| Formula | Space group | System | Method | Remark | Result |
|---|---|---|---|---|---|
| diamond cubic Si | Fd-3m | Se on Si's site next to interstitial Ni, charge +2, atom: Si with 3 Si at 2.35 Å and 1 Se at 2.49 Å, 2.5 Å from the defect | r²SCAN ΔSCF | such values missed their lab check; one k-point can split like atoms by about 0.3 eV; the frozen core may make Si's shifts 10 to 20% too large | initial-state contribution to the Si 2p core-level shift relative to the perfect crystal 1.43 eV |
| a-InGaZnO (In:Ga:Zn = 3:1:2) | - | O atom (bonded to 3 In and 1 Ga; 3.96 Å from the defect) at an O vacancy with one H 2.1 Å away (charge -1; as H on metal; the missing O was bonded to 3 In; the metals nearest to the vacant site are In at 1.8 Å, In at 2.1 Å, In at 2.5 Å, In at 3.7 Å and In at 3.7 Å) | DFT (r2SCAN) | such values missed their lab check; a learned potential made the glass; the structure isn't a minimum in HSE06; it may ionize in a larger cell; metals trap two of the electrons, and in HSE06 such forms are almost never as stable as charge +1 | nuclear quadrupole coupling constant C_Q of ¹⁷O -2.14 MHz; quadrupolar asymmetry 0.31 |
| silicon-rich hydrogenated amorphous silicon nitride (SiN:H) with 13% H (modelled as Si52N56H16) | - | reaction Si-H + NH3 → Si-NH2 + H2 of one molecule with one Si-H bond, at one 1.48 Å bond picked as typical, with the attacked Si bonded to H at 1.48, N at 1.75, N at 1.77 and Si at 2.41 Å, and the leaving H to 1 Si, with the molecule beside it, before it reacts | r²SCAN+rVV10 | the glass is a bond-switching model; other bonds change too | Bader charge on the attacked Si atom 2.08 e; Bader charge on the leaving H atom -0.66 e; atoms-in-molecules (AIM) net charge of the molecule's nitrogen -1.43 e; net atomic charge of the transferred H from Bader analysis 0.46 e |
| wurtzite AlN | P63mc | S on N's site next to Zr on Al's site, charge +1, spin 1/2, about Cs symmetry, nucleus: Al with 3 N at 1.85 to 1.86 Å and 1 S at 2.20 Å, 3.75 Å from the atom with the most spin, mean of 2 alike | r²SCAN on HSE06 geometries | - | ²⁷Al C$_Q$ 12.0 MHz; Voronoi atomic spin population ρ 0.007 electrons |
| 2×1-reconstructed clean Ge(001) surface at −3.0% biaxial in-plane strain | - | neutral Sb atom on Ge's site, 1.20 nm² supercell | RPBE//r²SCAN+rVV10 | r2SCAN+rVV10 missed its lab check; includes a rearrangement of the surface; the reference has a trapped carrier, so it depends on that one's depth | layer-9-to-top-layer segregation energy, negative values favour segregation -1.87 eV |
| aqueous reduction [WO$_2$F$_2$(H$_2$O)$_2$] + H⁺ + e⁻ → [WOF$_2$(OH)(H$_2$O)$_2$] | - | - | r²SCAN-D4/SMD//B3LYP-D4 with no outer waters | the same calculation in ωB97M-V/SMD missed its lab check; the method's mean absolute error on like measurements is 0.26 V | standard redox potential (vs. SHE) -0.84 V |
| amorphous In-Ga-Zn oxide (In:Ga:Zn = 3:1:1) | - | Ga atom (neighbours O at 1.83, 1.88, 2.08 and 2.25 Å; H at 1.66 Å; nearest metal In at 3.09 Å; 1.66 Å from the defect) at an O vacancy holding one H (charge +1; as H on metal; the missing O was bonded to 2 In and 1 Ga; nearest metals Ga at 1.8 Å, In at 2.1 Å, In at 2.6 Å, In at 3.2 Å and In at 3.7 Å) | HSE06 on r²SCAN geometries | such values missed their lab check; a learned potential made the glass | C_Q(⁷¹Ga) 21.4 MHz; quadrupolar asymmetry 0.61 |
| initially bare Si0.5Ge0.5(100), with buckled dimers (p(2×2)), after adsorbing 9.8 Cl per nm² | - | 1.23 nm² cell | rev-vdW-DF2//r²SCAN+rVV10 | a rebuilt layer, which a real surface needn't reach; one random arrangement of the alloy; r2SCAN+rVV10 missed its lab check on level shifts | modification-induced vacuum level shift, measured against the potential deep inside the slab 0.41 eV |
| CH$_3$CH(CH$_3$)OH(ads) → CH$_3$CH(CH$_2$)OH(ads) + H(ads) on Ir(111) with 1.9 nm⁻² of preadsorbed hexafluoroacetylacetonate | - | 1.61 nm² cell, hfac: hexafluoroacetylacetonate | harmonic transition-state theory on r²SCAN+rVV10//rev-vdW-DF2 | the same calculation in rev-vdW-DF2 missed its lab check on clean surfaces' barriers; may be too fast, as any rise to the separated fragments isn't counted | decadic logarithm of the forward rate coefficient in s⁻¹ at 200 °C 7.9; decadic logarithm of the forward rate coefficient in s⁻¹ at 300 °C 8.7; decadic logarithm of the forward rate coefficient in s⁻¹ at 400 °C 9.4 |
| amorphous In-Ga mixed oxide with a molar In-to-Ga ratio of 1:5 | - | O atom (bonded to 2 In and 1 Ga; to 3 In and 1 Ga without the defect; 3.63 Å from the defect) at interstitial H (charge +1; as a hydroxyl; nearest metals Ga at 2.3 Å, In at 2.6 Å, Ga at 2.7 Å, In at 2.9 Å and In at 2.9 Å) | HSE06 on r²SCAN geometries | such values missed their lab check; a learned potential made the glass | nuclear quadrupole coupling constant C_Q of ¹⁷O 4.96 MHz |
| tetragonal (P42/nmc) ZrO2 with Ba on 3.12% of the cation sites and Mo on 3.12% of the cation sites | - | stress-free, one quasi-random Zr30BaMoO64 cell | DFT-LDA | not checked against measurements | average high-frequency dielectric constant ε$_∞$ 5.62 |
| SiO$_2$/Al$_{0.25}$Ga$_{0.75}$N stack with interfaces on the polar Al$_{0.25}$Ga$_{0.75}$N faces | - | added Si atom (bonded to 3 N at 1.89 to 1.95 Å; 0.5 Å into the Al0.25Ga0.75N from the interface at the metal face (0001) of Al0.25Ga0.75N) at a Ga dangling bond (backed by three N) with Si in place of the Ga (charge 0; 0.5 Å into the Al0.25Ga0.75N from the interface at the metal face (0001) of Al0.25Ga0.75N) in a stack | PBEsol ΔSCF on HSE06 geometries | atoms' shifts narrowly missed their lab check; one small model of the interface; the frozen core made Si's shifts 12% too large in test molecules; includes this model's interface dipole | Si 2p XPS peak shift toward higher binding energy from the average position inside the amorphous SiO$_2$ before the defect is introduced -2.27 eV; initial-state contribution to the Si 2p core-level shift relative to the mean line position inside defect-free amorphous SiO$_2$ -0.78 eV; Si 2p final-state shift, referenced to the mean peak position in the interior of the pristine amorphous SiO$_2$ -1.49 eV |
| amorphous In-Zn mixed oxide with a molar In-to-Zn ratio of 1:1 | - | metal with a share of the trapped electrons at an O vacancy holding one H (charge -1; with two electrons trapped on metals) | r²SCAN ΔSCF | not checked against measurements; a learned potential made the glass; most sites may ionize in a larger cell; most sites are probably less stable than at charge +1 | 1σ scatter in ΔE$_B$(Zn 2p) over 7 sites where the atom is Zn 0.33 eV |
| amorphous In-Ga mixed oxide with a molar In-to-Ga ratio of 3:1 | - | O atom (bonded to 3 In; 3.75 Å from the defect) at interstitial H (charge -1; as a hydroxyl; nearest metals In at 2.3 Å, In at 2.4 Å, In at 2.7 Å, In at 2.9 Å and In at 2.9 Å) | DFT (r2SCAN) | such values missed their lab check; a learned potential made the glass; metals trap two of the electrons, and in HSE06 such forms are almost never as stable as charge +1 | nuclear quadrupole coupling constant C_Q of ¹⁷O 5.12 MHz; quadrupolar asymmetry 0.26 |
| reaction cyclo[CCHCHCHCH]* → CHCHCHCHC* on Al/Cu-terminated η2-CuAl(001) (axes b < c < a) | - | - | harmonic transition-state theory on RPBE//rev-vdW-DF2 | - | decadic logarithm of the forward rate coefficient in s⁻¹ at 200 °C -14.5; decadic logarithm of the forward rate coefficient in s⁻¹ at 300 °C -9.7; decadic logarithm of the forward rate coefficient in s⁻¹ at 400 °C -6.4; 300 °C reverse rate constant, log10(k/s⁻¹) -2.3 |
| Hf-O bond of Hf(OH)$_3$-OTi(OH)$_3$ (model cluster of doped or mixed HfO$_2$) cleaved in water by H$_3$PO$_4$ | - | pathway with the entering group first bound to the metal, at 1 M etchant with 3 more explicit waters | PBE0-D3(BJ)/SMD//B3LYP-D4 | this method missed its lab check; the change with temperature is unreliable; the metal has fewer neighbors than in many solids, so may react far more easily than its film; the metal may hold too few waters; ωB97M-V's barriers on metals are below measured ones; forms with a further bridge, which can be much lower, were left out | base-10 logarithm of the per-bond Eyring rate in s⁻¹ at 80 °C and an etchant concentration of 1 mol L⁻¹ 1.4; base-10 logarithm of the per-bond Eyring rate in s⁻¹ at 160 °C and an etchant concentration of 1 mol L⁻¹ 3.2 |